## Sr4PSbI2 (P2/m)
DFT-HSE06 results
mean distance from I to its 6 nearest neighbours: 3.597 Å